{"formula": "GeSiN2O", "sg": "#9", "xc": "GGA-PBEsol", "calculated E_g [eV]": 3.83}
{"formula": "MgAu2Sn", "sg": "#225", "xc": "HSE06", "V/N [Å³/atom]": 19.5}